Calculated properties

Formula & Space group & System & Theory & Result \\
\hline
SnSi6C7 & R3m & -2% biaxial strain in the (0001) plane & DFT (PBEsol) & strain energy E$_{s}$ 15.46 meV atom⁻¹; half-trace of the in-plane stress tensor (compression negative) -11.49 GPa \\
Nb$_{2}$O$_{5}$ & Pmmn, orthorhombic & under biaxial strain of -1% in the (010) plane & PET-OMat-S (machine-learned potential) & strain energy E$_{s}$ 1.817 meV atom⁻¹; half-trace of the in-plane stress tensor (compression negative) -2.044 GPa \\
B20 CoSi & P2$_{1}$3, cubic & under biaxial strain of +1% in the (001) plane & DFT (PBEsol) & strain energy E$_{s}$ 2.689 meV atom⁻¹; half-trace of the in-plane stress tensor (compression negative) 4.199 GPa \\
Ba2AgSb & Fm-3m & +0.5% biaxial strain in the (110) plane & PBE+D3(BJ) & strain energy E$_{s}$ 0.348 meV atom⁻¹; half-trace of the in-plane stress tensor (compression negative) 0.314 GPa \\
CuCo & C2/m, monoclinic & -1.6% strain applied along the [100] axis & MEAM (force field) & strain energy E$_{s}$ 1.884 meV atom⁻¹; σ (uniaxial, tension positive) -3.248 GPa \\
HfGeO$_{4}$ & Cmmm, orthorhombic & under biaxial strain of +1.5% in the (001) plane & DFT (LDA) & strain energy E$_{s}$ 5.921 meV atom⁻¹; half-trace of the in-plane stress tensor (compression negative) 6.135 GPa \\
MoWNb$_{2}$ & Pmm2, orthorhombic & (001) biaxial strain, ε$_{∥}$ = +2%, ε$_{⊥}$ = 0 & MACE-MPA-0 (machine-learned potential) & strain energy E$_{s}$ 22.02 meV atom⁻¹; half-trace of the in-plane stress tensor (compression negative) 9.775 GPa \\
NbTiHfN$_{3}$ & Imm2, orthorhombic & strained +4.5% in shear between [010] and [100] & PET-MAD-S 1.6 (machine-learned potential) & strain energy E$_{s}$ 5.040 meV atom⁻¹; τ$_{shear}$ 3.347 GPa \\
Ti$_{3}$ZrO$_{8}$ & Pm, monoclinic & -2% strain applied along the [100] axis & DFT (PBEsol) & strain energy E$_{s}$ 0.778 meV atom⁻¹; σ (uniaxial, tension positive) -0.498 GPa \\
SiGe3N4O2 & P1 & -1.6% uniaxial strain along [010] & MACE-MPA-0+D3(BJ) (machine-learned potential) & strain energy E$_{s}$ 1.465 meV atom⁻¹; σ (uniaxial, tension positive) -2.225 GPa \\
VSn3S8 & - & sheet, +0.75% biaxial strain in its plane & SevenNet-0 (machine-learned potential) & strain energy E$_{s}$ 0.897 meV atom⁻¹; mean in-plane 2D stress (positive = tensile) 0.489 N/m \\
cubic LaAlO$_{3}$ & - & +1% strain applied along the [110] axis & DFT (PBEsol) & strain energy E$_{s}$ 1.084 meV atom⁻¹; σ (uniaxial, tension positive) 3.451 GPa \\